Simulation summary

oxygen vacancy in 4:2:3 amorphous In-Ga-Zn oxide (In:Ga:Zn cation ratio), EF at the CBM, referenced to ½O2
functional: HSE06
remark: a learned potential made the glass; not checked against measurements
root-mean-square deviation of the formation energy from its site average, charge +2: 0.73 eV

H interstitial in 1:3:6 (In:Ga:Zn) amorphous In-Ga-Zn oxide, EF at the CBM, referenced to ½H2
functional: HISS
remark: a learned potential made the glass; not checked against measurements; some of its traps are shallow in r2SCAN, and may ionise in a larger cell
root-mean-square deviation of the formation energy from its site average, charge -1: 0.49 eV

interstitial H in amorphous In-Ga-Zn oxide (In:Ga:Zn = 2:3:1), Fermi level at the conduction band minimum, against ½H2
functional: HSE06 (relaxed in HSE06)
remark: a learned potential made the glass; not checked against measurements; some of its traps are shallow in r2SCAN, and may ionise in a larger cell
root-mean-square deviation of the formation energy from its site average, charge -1: 0.46 eV

an O vacancy in amorphous In-Ga-Zn oxide (In:Ga:Zn = 1:2:1), Fermi level at the conduction band minimum, against ½O2
functional: DD-PBE0
remark: a learned potential made the glass; not checked against measurements
root-mean-square deviation of the formation energy from its site average, charge +2: 0.77 eV
root-mean-square deviation of the formation energy from its site average, charge 0: 0.30 eV

an O vacancy in amorphous InGaZnO4 of low density (4.75 g/cm³), Fermi level at the conduction band minimum, against ½O2
functional: r²SCAN
remark: a learned potential made the glass; not checked against measurements
root-mean-square deviation of the formation energy from its site average, charge +2: 0.63 eV
root-mean-square deviation of the formation energy from its site average, charge 0: 0.45 eV

a-Ga2O3 with interstitial Cl, EF at the CBM, referenced to ½Cl2
functional: HISS
remark: a learned potential made the glass; not checked against measurements
root-mean-square deviation of the formation energy from its site average, charge -1: 0.29 eV

amorphous indium gallium oxide (2:1 In:Ga) with one O replaced by Cl, EF at the conduction band edge, referenced to half the total energies of Cl2 and O2
functional: HISS
remark: a learned potential made the glass; not checked against measurements; some sites trap no further electrons
root-mean-square deviation of the formation energy from its site average, charge +1: 0.37 eV

F on O's site in amorphous In-Zn oxide (In:Zn = 5:1), Fermi level at the conduction band minimum, against ½F2 and ½O2
functional: r²SCAN
remark: a learned potential made the glass; not checked against measurements; some sites trap no further electrons; some of its traps are shallow in r2SCAN, and may ionise in a larger cell
root-mean-square deviation of the formation energy from its site average, charge -1: 0.71 eV

interstitial H in amorphous In-Ga-Zn oxide (In:Ga:Zn = 2:1:3), Fermi level at the conduction band minimum, against ½H2
functional: HSE06 (relaxed in HSE06)
remark: a learned potential made the glass; not checked against measurements
root-mean-square deviation of the formation energy from its site average, charge +1: 0.22 eV
standard deviation σ of the site-resolved formation energies at charge -1 (hydridic H only at charge -1): 0.31 eV

interstitial H in amorphous In-Ga-Zn oxide (In:Ga:Zn = 1:3:2), Fermi level at the conduction band minimum, against ½H2
functional: HSE06
remark: a learned potential made the glass; not checked against measurements; some of its traps are shallow in r2SCAN, and may ionise in a larger cell
root-mean-square deviation of the formation energy from its site average, charge -1: 0.29 eV

F on O's site in amorphous In-Ga-Zn oxide (In:Ga:Zn = 5:1:6), Fermi level at the conduction band minimum, against ½F2 and ½O2
functional: HISS
remark: a learned potential made the glass; not checked against measurements; some sites trap no further electrons; some of its traps are shallow in r2SCAN, and may ionise in a larger cell
root-mean-square deviation of the formation energy from its site average, charge -1: 0.64 eV

interstitial chlorine in amorphous gallium zinc oxide (Ga:Zn = 1:5), EF at the CBM, referenced to ½Cl2
functional: HSE06
remark: a learned potential made the glass; not checked against measurements
root-mean-square deviation of the formation energy from its site average, charge -1: 0.33 eV

oxygen vacancy in 3:1:1 amorphous In-Ga-Zn oxide (In:Ga:Zn cation ratio), EF at the CBM, referenced to ½O2
functional: HSE06
remark: a learned potential made the glass; not checked against measurements
root-mean-square deviation of the formation energy from its site average, charge +2: 0.68 eV

interstitial hydrogen in amorphous indium zinc oxide (In:Zn = 1:1), EF at the CBM, referenced to ½H2
functional: HSE06
remark: a learned potential made the glass; not checked against measurements; some of its traps are shallow in r2SCAN, and may ionise in a larger cell
root-mean-square deviation of the formation energy from its site average, charge -1: 0.55 eV
standard deviation σ of the site-resolved formation energies at charge -1 (hydridic H only at charge -1): 0.36 eV

H-occupied O vacancy in amorphous In-Zn oxide with In:Zn = 1:3, EF at the conduction band edge, referenced to half the total energies of O2 and H2
functional: DD-PBE0
remark: a learned potential made the glass; not checked against measurements; some of its traps are shallow in r2SCAN, and may ionise in a larger cell
root-mean-square deviation of the formation energy from its site average, charge -1: 0.38 eV

amorphous indium gallium oxide (3:1 In:Ga) with one O replaced by F, EF at the conduction band edge, referenced to half the total energies of F2 and O2
functional: r²SCAN
remark: a learned potential made the glass; not checked against measurements; some sites trap no further electrons
root-mean-square deviation of the formation energy from its site average, charge +1: 0.39 eV

amorphous indium zinc oxide (1:2 In:Zn) with one O replaced by N, EF at the conduction band edge, referenced to half the total energies of N2 and O2
functional: HSE06
remark: a learned potential made the glass; not checked against measurements, and a related check on crystals missed; a single hole may be bound too weakly
root-mean-square deviation of the formation energy from its site average, charge 0: 0.18 eV

an O vacancy holding one H in amorphous In-Ga-Zn oxide (In:Ga:Zn = 5:1:3), Fermi level at the conduction band minimum, against ½O2 and ½H2
functional: HSE06
remark: a learned potential made the glass; not checked against measurements; some of its traps are shallow in r2SCAN, and may ionise in a larger cell
root-mean-square deviation of the formation energy from its site average, charge -1: 0.36 eV

Cl on O's site in amorphous In-Ga-Zn oxide (In:Ga:Zn = 1:1:4), Fermi level at the conduction band minimum, against ½Cl2 and ½O2
functional: HSE06 (relaxed in HSE06)
remark: a learned potential made the glass; not checked against measurements; some of its traps are shallow in r2SCAN, and may ionise in a larger cell
root-mean-square deviation of the formation energy from its site average, charge -1: 0.61 eV

H interstitial in 2:1:1 (In:Ga:Zn) amorphous In-Ga-Zn oxide, EF at the CBM, referenced to ½H2
functional: r²SCAN
remark: a learned potential made the glass; not checked against measurements
root-mean-square deviation of the formation energy from its site average, charge +1: 0.23 eV
standard deviation σ of the site-resolved formation energies at charge -1 (hydridic H only at charge -1): 0.22 eV

interstitial H in amorphous In-Ga-Zn oxide (In:Ga:Zn = 1:1:2), Fermi level at the conduction band minimum, against ½H2
functional: HISS
remark: a learned potential made the glass; not checked against measurements
root-mean-square deviation of the formation energy from its site average, charge +1: 0.24 eV
standard deviation σ of the site-resolved formation energies at charge -1 (hydridic H only at charge -1): 0.32 eV

two H trapped at one O vacancy in amorphous In–Zn–O with an In:Zn cation ratio of 1:5, EF at the conduction band edge, referenced to half the total energies of O2 and H2
functional: HISS
remark: a learned potential made the glass; not checked against measurements
root-mean-square deviation of the formation energy from its site average, charge +2: 0.48 eV
root-mean-square deviation of the formation energy from its site average, charge 0: 0.36 eV

interstitial H in amorphous In-Ga-Zn oxide (In:Ga:Zn = 1:4:1), Fermi level at the conduction band minimum, against ½H2
functional: HISS
remark: a learned potential made the glass; not checked against measurements; some of its traps are shallow in r2SCAN, and may ionise in a larger cell
root-mean-square deviation of the formation energy from its site average, charge -1: 0.35 eV

one N atom replacing one O atom in amorphous In-Ga-Zn oxide (In:Ga:Zn atomic ratio 4:1:1), EF at the conduction band edge, referenced to half the total energies of N2 and O2
functional: r²SCAN
remark: a learned potential made the glass; not checked against measurements, and a related check on crystals missed
root-mean-square deviation of the formation energy from its site average, charge +1: 0.36 eV
root-mean-square deviation of the formation energy from its site average, charge -1: 0.22 eV